Computed values

a Si dangling bond (backed by two Si and one O) with added S near the interface of HfO2/SiO2 on Si(001), 0.6 Å into the Si from interface 1, the upper (001) face of Si against SiO2 | HISS (remark: one site in one model; the site was built around H, so may be tight; a lower structure may be missing; not checked against measurements) | binding energy Eb referenced to an isolated S atom, positive for a bound state, with the defect charge unchanged at -1: 4.43 eV | energy gained on binding a free sulfur atom when the Fermi level lies at the conduction band minimum of silicon: 4.15 eV
Si₀.₇₅Ge₀.₂₅(001)/SiO₂ interface with Si₀.₇₅Ge₀.₂₅ pseudomorphically strained to Si, Si dangling bond (backed by two Si and one Ge, a model of the Pb1 centre) with added S near the interface, in the Si₀.₇₅Ge₀.₂₅, 1.0 Å away from interface 1 | HSE06 (remark: one site in one model; the site was built around H, so may be tight; a lower structure may be missing; the passivant also bonds to other atoms; its depth differs with its charge; not checked against measurements) | binding energy Eb referenced to an isolated S atom, positive for a bound state, with the defect charge unchanged at -1: 4.08 eV | energy cost of removing the bound S as a free atom with EF at the conduction band edge of Si₀.₇₅Ge₀.₂₅: 4.08 eV